formula & space group & case & method & remark & result \\
\hline
GaBAs$_2$ & R3m, No. 160 & external pressure of 7.5 GPa & HSE06 hybrid DFT & - & calculated energy gap 0.81 eV \\
SrAg2Te2 & P-3m1 & - & GGA-PBEsol & doubtful & static k value 14.8 \\